1. six-coordinated surface site of ScF3(100), ligand transfer F* + Si(CH3)4 → CH3* + SiF(CH3)3, which hands CH3 to a top Sc atom (originally bonded to 6 F), in-plane supercell area: 1.62 nm2: r²SCAN+rVV10 difference in zero-point energy between the transition state and the adsorbed state (TS minus adsorbed) -0.05 eV, zero-point correction to the apparent activation barrier, measured from the separated reactants -0.03 eV, change in zero-point energy on adsorption, before reaction 0.02 eV, zero-point energy correction to the reaction energy, from separated reactants to separated products -0.04 eV